Simulation summary

Ni4CuAl3 in P4/mmm, #123 / PBEsol / average volume per atom: 11.5 Å^3/atom
ordered Cd0.5Zn0.5Te in P3m1, #156 / GW (G0W0@PBE) / calculated bandgap energy: 1.57 eV
NaCl-type ZrAs / LDA (remark: without LO-TO splitting) / top zone-centre optical mode: 247 cm^-1
pyrochlore In2Si2O7, using the In2Ge2O7 cell parameters / PBE (remark: doubtful) / hole eff. mass (directional harmonic avg.): 1.838 m_0